DFT results

We ran a test of r2SCAN+U's magnetic order (no splitting calculated) on Na4CrO5 (P1) (remark: not an altermagnet) and found that its average altermagnetic spin splitting (HSE06) is 0.000 eV.
When Ca2Fe7O11 (C2/m, #12) is calculated with a test of r2SCAN's magnetic order (no splitting calculated) (remark: not an altermagnet), the average altermagnetic spin splitting (HSE06) is 0.000 eV.
We ran a test of r2SCAN+U's magnetic order (no splitting calculated) on Cu3O14V4Zn (P1, #1) (remark: not an altermagnet) and found that its average altermagnetic spin splitting (HSE06) is 0.000 eV.
We ran a test of r2SCAN's magnetic order (no splitting calculated) on NaYMnWO6 (P21) (remark: not an altermagnet) and found that its average altermagnetic spin splitting (HSE06) is 0.000 eV.
We ran a test of r2SCAN+U's magnetic order (no splitting calculated) on FeO3Ti (P-1, #2) (remark: not an altermagnet) and found that its average altermagnetic spin splitting (HSE06) is 0.000 eV.
When CoFO (Pmn2_1, #31) is calculated with HSE06, the average altermagnetic spin splitting (HSE06) is 0.0673 eV.
We ran a test of r2SCAN+U's magnetic order (no splitting calculated) on FeMgO10Ti4 (Amm2, #38) (remark: not an altermagnet) and found that its average altermagnetic spin splitting (HSE06) is 0.000 eV.
When F5Li2V (C2/c, #15) is calculated with HSE06, the average altermagnetic spin splitting (HSE06) is 0.011 eV.